Computed values

* CsNaTiBr6 in P312: r2SCAN+rVV10 electron mass (in the ab plane) 6.0 m_e, electron mass (along c) 35 m_e
* K₅H₄Br in No. 166: r2SCAN+rVV10 electron mass (in the ab plane) 0.54 m_e, electron mass (along c) 1.2 m_e